formula	space group	system	functional	remark	result
monoclinic HfO2	P21/c	S on O's site next to W on Hf's site, charge 0, spin 1, on the O site with 3 Hf at a mean 2.08 Å, about C1 symmetry, nucleus: Hf with 7 O at 2.04 to 2.26 Å, 3.35 Å from the atom with the most spin	DD-PBE0 on HSE06 geometries	hardly checked against measurements for such a metal; the isotropic part lacks core polarization	isotropic ¹⁷⁷Hf hyperfine coupling a 5.69 MHz; axial ¹⁷⁷Hf hyperfine coupling b (A∥ = a + 2b) 0.24 MHz
α-Al$_2$O$_3$	-	Ta$_{i}$, charge -1, spin 1, about C1 symmetry, nucleus: Ta with 5 O at 2.14 to 2.23 Å and 2 Al at 2.34 Å, part of the defect and with the most spin	HSE06	transition-metal guests' couplings missed their lab check; this charge is never the stable one; the ground state is unsure; much of the isotropic part may be the PAW potential's error; the PAW potential made test molecules' isotropic parts too large; the orbital term is left out, and may be large; the isotropic part lacks core polarization; in a test radical the isotropic part was over 25% off the all-electron value	isotropic ¹⁸¹Ta hyperfine coupling a -191 MHz
TiN(111), with a full layer of O in the places of the next N, and H on one O in three	-	reaction O-H* + Si2Cl6 → O-Si(SiCl3)Cl2* + HCl (first ligand exchange; SiCl3 = trichlorosilyl), 0.93 nm² surface cell	r²SCAN+rVV10	not checked against measurements	adsorption energy before reaction (negative if bound) -0.72 eV; reaction energy (from the separated reactants to the separated products) -0.40 eV; reaction energy (from the separated reactants to the separated products, at the best site found) -0.51 eV; reaction energy (from the separated reactants to the adsorbed products, before desorption) -0.88 eV; desorption energy of the gaseous product 0.49 eV
non-crystalline In–Ga–Zn oxide with [In]:[Ga]:[Zn] = 2:1:1	-	O atom (bonded to 1 In, 1 Ga and 2 Zn; 3.04 Å from the defect) at an O vacancy (charge 0; the missing O was bonded to 3 In and 1 Zn; nearest metals In at 1.8 Å, Zn at 2.1 Å, In at 2.3 Å, In at 2.3 Å and Ga at 3.3 Å)	LAK on r²SCAN geometries	such values missed their lab check; a learned potential made the glass	quadrupole coupling C_Q of ¹⁷O 4.29 MHz
h-BN	P6$_3$/mmc	V$_{N}$-C$_{B}$ associate, at the measured lattice, charge +1, spin 1/2, about C2v symmetry, nucleus: B with 3 N at 1.42 to 1.48 Å, 2.42 Å from the atom with the most spin, mean of 2 alike	HSE06	-	quadrupole coupling eQVzz/h of ¹¹B 3.62 MHz; field-gradient asymmetry η 0.39; net spin on the atom (in its Voronoi cell) 0.025 electrons; net s spin on the atom (in its PAW sphere) 0.006 electrons; net p spin on the atom (in its PAW sphere) 0.019 electrons
N2H4* → NH2NH* + H* on Rh(211) precovered with 2.8 CH2CHCH2/nm²	-	slab area 1.07 × 10⁻¹⁴ cm² per cell	harmonic transition-state theory on RPBE//rev-vdW-DF2	the layer rearranges into a higher form than its reference, and a lower one may exist	log10 of the backward rate constant in s⁻¹ (300 °C, per site at unit coverages) 6.7
non-crystalline In–Ga–Zn oxide with [In]:[Ga]:[Zn] = 10:1:1	-	defect-free, melt-quenched sample 5	LAK ΔSCF on r²SCAN geometries	such values missed their lab check; a learned potential made the glass	change in the mean binding-energy difference O 1s less In 3d (relative to crystalline In2O3) -0.12 eV; change in the mean binding-energy difference O 1s less Ga 2p (relative to crystalline β-Ga2O3) -0.50 eV; change in the mean binding-energy difference O 1s less Zn 2p (relative to crystalline ZnO) -0.45 eV
ordered In$_{0.25}$Al$_{0.75}$As	P$\bar{4}$3m	Pt$_{In}$, ordered alloy, chemical potentials referenced to the elemental phases	HSE06	a hybrid suits this metal reservoir poorly; not checked against measurements	formation energy with Fermi level in mid gap 1.86 eV; most stable charge with Fermi level in mid gap 0.00 e; formation energy with Fermi level at valence band top (charge +1) 1.37 eV; formation energy with Fermi level at valence band top (charge 0) 1.86 eV; formation energy with Fermi level at valence band top (charge -1) 2.96 eV; formation energy with Fermi level at valence band top (charge -2) 4.55 eV
polar orthorhombic (Pca21) Hf$_{0.5}$Zr$_{0.5}$O$_2$ with Al on 12.5% of the cation sites and Mo on 6.25% of the cation sites	-	unstressed, one Hf$_{13}$Zr$_{13}$Al$_4$Mo$_2$O$_{64}$ special quasi-random structure, single-domain, long axis labelled 1, positive 3 along the polarization relative to the fluorite parent phase	r²SCAN+rVV10	-	clamped-ion piezoelectric constant e33 0.49 C/m²; internal-strain part of the piezoelectric constant e33 -2.54 C/m²; clamped-ion elastic constant C33 451 GPa
amorphous InGaO_x (In/Ga = 2/1)	-	O atom (bonded to 2 In and 1 Ga; 3.89 Å from the defect) at an O vacancy holding one H (charge +1; as H on metal; the missing O was bonded to 1 In and 2 Ga; nearest metals Ga at 1.9 Å, Ga at 2.5 Å, In at 2.6 Å, In at 2.9 Å and Ga at 3.6 Å)	r2SCAN	such values missed their lab check; a learned potential made the glass	quadrupole coupling C_Q of ¹⁷O 5.53 MHz; field-gradient asymmetry η 0.07
SiH$_2$I$_2$* → SiH$_2$I* + I* over Si-terminated TaSi$_2$(10$\bar{1}$2) in the presence of 3.9 N(CH$_3$)$_2$ per nm²	-	surface cell area 1.53 nm²	optB88-vdW//rev-vdW-DF2	not checked against measurements; an adsorbed state may be short-lived; it may split as it lands; the surface itself rearranges; the layer rearranges into a higher form than its reference, and a lower one may exist	reaction energy (each species adsorbed separately) -0.55 eV
the third intermediate in the aqueous cleavage of the Si-N bond of Si(NH2)3-NH2 (a cluster model of silicon nitride) by HF2⁻ with NH4⁺	-	3 further explicit waters, etchant at 1 mol/L, its parts already together, associative path; at this point: adduct	ωB97M-V/SMD//B3LYP-D4	-	Si-N Wiberg bond order (bond to the leaving group) 0.44; intrinsic atomic orbital charge on the central Si 1.79 e; intrinsic atomic orbital charge on the leaving N -0.79 e; Si-F Wiberg bond order (new bond) 0.49
non-crystalline In–Ga–Zn oxide with [In]:[Ga]:[Zn] = 4:1:1	-	In atom (bonded to 4 O and 1 H; to 5 O without the defect; 1.99 Å from the defect) at an O vacancy with one H 2.5 Å away (charge -1; as H on metal; the missing O was bonded to 4 In; the metals nearest to the vacant site are In at 1.9 Å, In at 2.0 Å, In at 2.0 Å, In at 2.4 Å and In at 3.7 Å)	r2SCAN	such values missed their lab check, which had only other elements; a learned potential made the glass; the structure isn't a minimum in HSE06; it may ionize in a larger cell; metals trap two of the electrons, and in HSE06 such forms are almost never as stable as charge +1; includes a lasting rearrangement of the glass	quadrupole coupling C_Q of ¹¹⁵In 281 MHz; field-gradient asymmetry η 0.65
H-covered In0.5Ga0.5P(001)-2×2	-	band of the antisymmetric C-H stretch of CH3 bonded to Zn (2 modes per cell) at the reacting site after the step Zn(CH3)2(g) + H* → ZnCH3* + CH4(g) (at a surface P atom; with one H on each dimer), 1.3 nm² cell	r²SCAN+rVV10	the product may have lower forms	harmonic wavenumber (intensity-weighted mean) 3111 cm-1; anharmonic wavenumber (Morse estimate) 2983 cm-1; harmonic wavenumber with D in place of H 2302 cm-1
zinc blende GaN with Be on 4.17% of the cation sites and Ge on 4.17% of the cation sites	-	stress-free, one quasi-random Ga44Be2Ge2N48 cell	r²SCAN+rVV10	-	volume per cation site 22.29 Å³
RuSi	Pm-3m	Mn migration by the vacancy mechanism, on Ru's site, paired with a vacancy of Ru, rich limits set by the pure elements or spontaneous vacancies, ignoring other compounds	PBEsol on r²SCAN geometries	the same calculation in r2SCAN missed its lab check; an upper bound; sensitive to the numerical settings; diffusion in real samples may be far faster	activation energy of diffusion with equilibrium vacancies (Ru-rich) 5.88 eV; activation energy of diffusion with equilibrium vacancies (Si-rich) 4.96 eV
La$_2$Si$_2$O$_7$ glass	-	reaction Si-O + NH3 → Si-NH2 + H-O of one molecule with one Si-O bond, for cleavage of one typical Si–O bond of length 1.71 Å, Si center bound to 4 O, departing O bound to 2 Si and 1 La, angles at O of 88° and 127° to the bond	PBE0-D3(BJ) on r²SCAN+rVV10 geometries	barely checked against measurements; a learned potential made the glass; other bonds change too; probably about 0.2 eV too low, to judge by coupled cluster on molecules; the search is unsure in glasses with a metal; the highest of 2 saddles; includes the molecule's move from another atom, where it may react more easily; a higher saddle may lie on the way	activation barrier (from the molecule's lowest state beside the bond) 1.59 eV
dissociation of adsorbed CoH(PF$_3$)$_4$ into adsorbed Co(PF$_3$)$_4$ and H on the Co-covered, Si-terminated CoSi$_2$(111) surface (6.1 Co nm⁻²)	-	surface cell area 1.49 nm²	harmonic transition-state theory on RPBE//rev-vdW-DF2	an adsorbed state may be short-lived; the barrier may be far too high, as the path may not begin at the reactant's lowest pose; the program warned about an electronic state; only an estimate, as no saddle converged; may be too fast, as any rise to the separated fragments isn't counted; the reactant is unbound in this method, so this means little	log10 of the forward rate constant in s⁻¹ (200 °C) -2.0; log10 of the forward rate constant in s⁻¹ (300 °C) 0.3; log10 of the forward rate constant in s⁻¹ (400 °C) 1.9
rhombohedral BaTiO$_3$	-	Ta$_{Ba}$, at the chemical-potential limit giving the lowest formation energy, Δμ(Ta) = -0.69 eV, Δμ(Ba) = -2.32 eV (elemental references)	r²SCAN with HSE06 band edges + a polaron self-interaction correction	not checked against measurements	formation energy with Fermi level at valence band top (charge +2) -3.33 eV
ordered Ga$_{0.25}$Al$_{0.75}$P	P$\bar{4}$3m	W$_{Ga}$, ordered alloy, under the most favorable growth conditions for the defect, Δμ_W = 0 eV and Δμ_Ga = -0.21 eV relative to the elemental phases	r²SCAN with HSE06 band edges	not checked against measurements	formation energy with Fermi level at valence band top (charge +2) 1.63 eV; formation energy with Fermi level at valence band top (charge +1) 1.72 eV; formation energy with Fermi level at valence band top (charge 0) 3.33 eV; formation energy with Fermi level at valence band top (charge -1) 5.49 eV; formation energy with Fermi level at valence band top (charge -2) 8.44 eV; formation energy with Fermi level in mid gap 2.87 eV
bimolecular gas-phase exchange RuCl4 + SiH2Cl2 → RuHCl3 + SiHCl3	-	-	transition-state theory with Eckart tunneling on ωB97M-V//ωB97X-D3(BJ)	not checked against measurements; a ground state's spin is unsure	log10 of the reaction probability per collision (100 °C, high-pressure limit) -14.3; log10 of the reaction probability per collision (200 °C, high-pressure limit) -12.5; log10 of the reaction probability per collision (300 °C, high-pressure limit) -11.3; log10 of the reaction probability per collision (400 °C, high-pressure limit) -10.5
the aqueous cleavage of the Si-O bond of Si-OH at a corner of the cube Si8O12, whose other corners bear H (a cluster model of SiO2) by H3PO4	-	3 further explicit waters, etchant at 1 mol/L, associative path	ωB97M-V/SMD//B3LYP-D4	this method missed its lab check; a structure keeps a stray imaginary mode; the vibrations don't confirm a saddle	electronic energy of the second transition state relative to the separated reactants (3 H transfers) 8.8 kJ/mol
tetragonal rutile SnO$_2$	-	P$_{O}$, net charge +3, off-centre P in the optimised geometry, akin to an interstitial with an adjacent vacancy	PBEsol (partly with r²SCAN force constants) + T-matrix	not checked against measurements; the defect's scattering is probably a little low; a charged defect's resonance can depend on the cell's size	lowest resonant phonon-scattering frequency (sharp or broad, from the scattering phase shifts) 1.7 THz
SiO2	P41212	α-cristobalite structure, in tension along [001], other stresses relaxed	r2SCAN	past the first instability in r2SCAN	volume change (at 30% tensile strain) 22.9 %; volume change (at 32.5% tensile strain) 23.4 %; volume change (at 35% tensile strain) 24.2 %; volume change (at 37.5% tensile strain) 24.8 %; volume change (at 40% tensile strain) 25.7 %; volume change (at 42.5% tensile strain) 26.6 %
non-crystalline In–Ga–Zn oxide with [In]:[Ga]:[Zn] = 3:2:1	-	O atom (bonded to 2 In and 1 Ga; 3.70 Å from the defect) at an O vacancy (charge +2; the missing O was bonded to 2 In, 1 Ga and 1 Zn; nearest metals In at 2.3 Å, In at 2.3 Å, Ga at 2.3 Å, Zn at 2.4 Å and Ga at 3.6 Å)	LAK on r²SCAN geometries	such values missed their lab check; a learned potential made the glass; includes a lasting rearrangement of the glass	quadrupole coupling C_Q of ¹⁷O 3.07 MHz
(0001) surface of β-Si$_3$N$_4$ bearing 6.0 NH$_2$ and 6.0 NH per square nanometer	-	band of the Mo-N stretch of N bonded to C and Mo (mixed with the C-N stretch of N bonded to C and Mo; bend of NH bonded to Mo and Si; one mode per cell) at the reacting site after the step N-H* + Mo(NtBu)2(NMe2)2 → N-Mo(NtBu)2(NMe2)* + HNMe2, cell area 1.5 nm²	r²SCAN+rVV10	the product may have lower forms	mean length of the stretching bonds 1.772 Å; Cartesian force constant between the bond's two atoms (along the bond) 34.5 eV/Å²; share of the named motion in the band 32 %
bare RuAl(110) surface	-	C atom (bonded to 3 C, and to Ru of the surface) of intact adsorbed (2,4-dimethylpentadienyl)(ethylcyclopentadienyl)ruthenium, surface coverage 1.00 nm⁻²	r²SCAN+rVV10	partly dissociated, with a bond stretched by over 18%	shortest bond length C-C 1.43 Å; longest bond length C-C 1.50 Å; bond length C-Ru (to the surface) 2.14 Å; height above the adsorbate-free surface's top heavy atom 2.4 Å
single interstitial W atom in a-Si$_2$N$_2$O	-	total charge +2, E$_F$ halfway between the band edges, sample mean over cells with the metal at each cell's lowest-energy site	DD-PBE0 on r²SCAN geometries	not checked against measurements; a learned potential made the glass; the guest binds to a flaw of the glass in some cells	solution energy (against a free W atom) -2.77 eV
Si$_4$O$_5$N$_2$ glass	-	reaction Si-N + HBr → Si-Br + H-N of one molecule with one Si-N bond, attack at Si bearing 3 O and 1 N, one 1.73 Å bond chosen as representative, leaving N attached to 3 Si with its other bonds 111° and 117° from it	r²SCAN on r²SCAN+rVV10 geometries	not checked against measurements; a learned potential made the glass	energy of the molecule beside the bond before it reacts (relative to the free gas and the empty glass) -0.10 eV
reaction Ru(cymene)(chd)* → Ru(cyclo[CH2CHCHCHCHCH])(cymene)* + H* on Ru(10-15) precovered with 5.9 O per nm²	-	1.69 nm² cell, chd: 1,3-cyclohexadiene, cymene: p-cymene	harmonic transition-state theory on rev-vdW-DF2	this method missed its lab check on clean surfaces' barriers; the layer rearranges into a higher form than its reference, and a lower one may exist; an adsorbate's ring lies on the surface, and has nearly left its metal; an adsorbed state may be short-lived; it may split as it lands; the barrier may be far too high, as the path may not begin at the reactant's lowest pose; the search may have missed a lower arrangement of the layer; may be too fast, as any rise to the separated fragments isn't counted	log10 of the forward rate constant in s⁻¹ (200 °C) 7.5; log10 of the forward rate constant in s⁻¹ (300 °C) 8.6; log10 of the forward rate constant in s⁻¹ (400 °C) 9.4
TiAl	P4/mmm	free-standing 1.16 nm thick (111) film, indices of the four-atom cell, 5 atomic layers, 300 K, current along [11-2]	RPBE on rescaled r²SCAN geometries	not checked against measurements	ballistic conductance per width 6.81 G₀/nm; ballistic conductance per cross-sectional area 0.452 ×10¹⁵ S/m²; ratio to the bulk's ballistic conductance per area 0.566; ratio to the bulk's conductivity (at the same constant relaxation time) 0.411; share of the ballistic conductance in the majority spin channel 57 %
free-standing Hf$_{0.5}$Zr$_{0.5}$O$_2$ slab (parent phase: monoclinic P21/c, orientation: (111), cation layers: 6)	-	Gd-doped on Hf sites, 2 Gd and 1 O vacancy per 49 Å² cell, Hf and Zr alternating by plane, bare, dopants in the second cation layer	LDA on r²SCAN+rVV10 geometries	not checked against measurements	solution energy (taking up bixbyite Gd2O3 and giving off monoclinic HfO2) 0.041 eV per Gd; change on doping in the vacuum-level step (face near the dopants minus far face) -0.71 eV